Simulation summary

r2SCAN+rVV10, against HSE06's band edges gives an As<sub>Se</sub> center in rhombohedral ordered BSe<sub>0.5</sub>S<sub>0.5</sub> [R3m, #160] an acceptor ionization energy of 0.21 eV and an ionisation energy of the defect's deepest level with respect to the closer band edge of 0.21 eV.

r2SCAN+rVV10, against HSE06's band edges predicts that a Be<sub>Al</sub> center in monoclinic CsMgAlTe<sub>3</sub> [C2/c, #15] has an acceptor ionization energy of 0.94 eV and an ionisation energy of the defect's deepest level with respect to the closer band edge of 0.94 eV.